Simulation summary

Calculations on LaKSiS<sub>4</sub> [P2<sub>1</sub>/m] (-1.2% biaxial strain in the (001) plane) with PET-OMat-S (machine-learned potential) yield a volume of 26.4 Å³ per atom.
Calculations on β-Na<sub>3</sub>SbS<sub>4</sub> (+1% uniaxial strain along [111]) with PBEsol yield an energy relative to the unstrained cell of 0.028 meV/atom and a uniaxial stress, positive in tension of 0.060 GPa.